## Zn$_2$CuPtBa$_4$ [Amm2]
r2SCAN+rVV10 results
formation energy from the elements: -0.3 eV per atom

## Sr3Cr2O6 [I4/mmm]
DFT-r2SCAN results
Neel temperature: 40 K
mean-field critical temperature: 63 K
Curie-Weiss temperature θ$_{CW}$: 52 K
energy span of the magnon dispersion: 29 meV
largest spin-wave velocity: 1.2 km/s

## Mn$_3$Cr$_2$Ti [P4/mmm]
r2SCAN + SOC results
magnetocrystalline anisotropy energy per unit volume: -0.13 MJ/m³
MAE: -0.014 meV per magnetic atom

## Mn6Co5Ni [Immm]
r2SCAN + SOC results
magnetocrystalline anisotropy energy per unit volume: 0.030 MJ/m³
MAE: 0.0022 meV per magnetic atom

## BiTaO4 [Pnna], interstitial Ta, in the growth that favours it most
r2SCAN with HSE06 band edges results
remark: further charges may be stable
defect formation energy at the valence band maximum (q = +2): -0.60 eV

## NiPtCrO6 [P-31c]
DFT-HSE06 results
maximum magnitude of the atomic-sphere moment μ(Cr): 2.03 μ_B
maximum magnitude of the atomic-sphere moment μ(Ni): 1.83 μ_B
maximum magnitude of the atomic-sphere moment μ(O): 0.53 μ_B
maximum magnitude of the atomic-sphere moment μ(Pt): 0.26 μ_B

## IrSrTeO$_6$ [P312], 193Ir Mössbauer spectroscopy
DFT-r2SCAN results
quadrupolar splitting for Ir: -4.82 mm/s
main component V$_{zz}$ of the EFG tensor at Ir: -30.8 ×10²¹ V/m²
asymmetry parameter η of the Ir EFG tensor: 0.31

## MgCu$_2$Te$_3$ [P2$_1$/m]
r2SCAN+rVV10 results
visible light transmission (VLT) through a 10 nm film: 62 %

## V$_3$O$_7$ [P2$_1$]
r2SCAN+U results
hole mass 2° off [101]: 2.7 m0
hole effective mass along b: 8.2 m0
hole mass 2° off [10−1]: 12 m0

## Zn$_2$AuBa$_4$ [Cmcm], 197Au Mössbauer spectroscopy
DFT-r2SCAN results
quadrupolar splitting for Au: -1.19 mm/s
main component V$_{zz}$ of the EFG tensor at Au: -11.2 ×10²¹ V/m²
asymmetry parameter η of the Au EFG tensor: 0.03

## PtAg2 [P-3m1]
DFT-r2SCAN results
spectral extent of optical hyperbolicity: 0.00 eV

## GeNb2O6 [Cc], F on O's site, site 4a at 0.06 0.08 0.29
r2SCAN with HSE06 band edges results
remark: further charges may be stable
(+/0) CTL below the CBM: 0.36 eV

## UOS [P4/nmm]
DFT-r2SCAN results
total magnetic moment per atom: 0.7 Bohr magnetons per atom

## ScYBa$_2$S$_5$ [Cmc2$_1$], conduction electrons
r2SCAN + SOC results
Seebeck coefficient at 600 K and a carrier concentration of 1e+21 cm⁻³: -55 μV K⁻¹

## RhNiFe$_{14}$ [Cmmm]
r2SCAN + SOC results
magnetocrystalline anisotropy energy per unit volume: 0.058 MJ/m³
MAE: 0.0046 meV per magnetic atom
μ₀H_K: 0.061 T
hardness parameter κ: 0.11
theoretical limit of the magnetic energy product (BH)_max: 114 kJ/m³

## Ga$_2$In$_8$Ag [Immm]
DFT-r2SCAN results
distance to the convex hull: 86 meV per atom

## Pt$_2$IrRuLa$_6$ [R3]
DFT-r2SCAN results
Ir quadrupolar coupling constant C$_Q$ (absolute value): 83.6 MHz
highest Ir NQR frequency: 41.8 MHz

## Ti$_3$HfO$_8$ [P-1], point defect Cr$_\text{Hf}$, at the chemical potential limit most favorable to the defect
r2SCAN with HSE06 band edges results
defect formation energy with E$_F$ halfway between the VBM and CBM: 0.75 eV

## Co$_7$Tm$_2$B$_3$ [P6/mmm]
DFT-r2SCAN results
degree of spin polarisation at the Fermi energy in per cent (4f moments omitted): -41

## AgPd$_6$Rh [C2/m]
DFT-r2SCAN results
spin stiffness D: 701 meV Å²
A$_{ex}$: 8.2 pJ/m

## vertical InSe/PbBi$_2$Te$_4$ heterostructure of monolayers
r2SCAN+rVV10 with HSE06 band edges results
conduction band lineup (InSe measured from PbBi$_2$Te$_4$): 1.011 eV

## HfV2O7 [Pa-3], Cl on O's site, site 24d at 0.06 0.7 0.41, in the growth that favours it most
r2SCAN with HSE06 band edges results
remark: further charges may be stable
defect formation energy with E$_F$ halfway between the VBM and CBM: 0.11 eV

## Ti4V3Fe5 [Amm2]
r2SCAN + SOC results
magnetocrystalline anisotropy energy per unit volume: 0.25 MJ/m³
MAE: 0.031 meV per magnetic atom
μ₀H_K: 1.9 T
hardness parameter κ: 1.70
theoretical limit of the magnetic energy product (BH)_max: 21 kJ/m³

## MnYSrS$_4$ [P-1]
DFT-r2SCAN results
electron effective mass: 5.80 m0

## junction between InAlN (In fraction 0.1875) and AlGaN (Al fraction 0.5625) grown on GaN(0001)
HSE06 + SOC results
remark: the electron barrier from the first layer into the second missed its lab check
calculated band gap E$_g$ of In$_{0.1875}$Al$_{0.8125}$N: 3.908 eV

## ZrP2 [Pnma], electrons
r2SCAN + SOC results
remark: The undoped crystal's own electrons and holes change the coefficient by 10 μV/K or more up to 10²¹ per cm³ at 300 K, up to 10²¹ at 600 K and up to 10²¹ at 900 K, and the second set's often at heavier doping and lower temperature too. Those values hang on the overlap, and on giving electrons and holes the same relaxation time. r2SCAN can close a real gap. HSE06 gives these bands no gap
Seebeck coefficient at 300 K and a carrier concentration of 1e+18 cm⁻³: -2 μV K⁻¹
Seebeck coefficient at 300 K and a carrier concentration of 1e+19 cm⁻³: -2 μV K⁻¹
Seebeck coefficient at 300 K and a carrier concentration of 1e+20 cm⁻³: -2 μV K⁻¹

## LaV$_2$O$_9$I [Pbcm], point defect La$_\text{V}$, 4c position, (x, y, z) = (0.47, 0.25, 0), μ$_i$ fixed by equilibrium with the crystal's decomposition products
r2SCAN with HSE06 band edges results
defect formation energy at the valence band maximum (q = +1): 1.99 eV
defect formation energy at the valence band maximum (q = -1): 6.80 eV
defect formation energy at the valence band maximum (q = -2): 8.44 eV

## TaGdNaKO$_5$ [P4/nmm], neutral point defect V$_\text{Gd}$, under gadolinium-rich conditions
DFT-r2SCAN results
defect formation energy (no ionic relaxation): 15.27 eV

## PtFe [I4$_1$/amd]
r2SCAN + SOC results
orbital moment μ$_L$ of Fe for spins parallel to the c axis: 0.070 μ_B
orbital moment μ$_L$ of Pt for spins parallel to the c axis: 0.107 μ_B
orbital moment of Fe for a-axis magnetisation: 0.089 μ_B
orbital moment of Pt for a-axis magnetisation: 0.100 μ_B

## HgRb$_2$Cs$_2$Sb$_2$ [R-3m]
r2SCAN+rVV10 results
main component V$_{zz}$ of the EFG tensor at Hg: -66.7 ×10²¹ V/m²
asymmetry parameter η of the Hg EFG tensor: 0.00
Hg quadrupolar coupling constant C$_Q$ (absolute value): 624 MHz
highest Hg NQR frequency: 312 MHz

## a-Sb$_{0.15}$Se$_{0.85}$
DFT-r2SCAN results
static dielectric constant: 11.519

## wurtzite BeO, vanadium-for-Be substitution, at the chemical potential limit most favorable to the defect
r2SCAN with HSE06 band edges results
defect formation energy at the valence band maximum (q = +1): -1.99 eV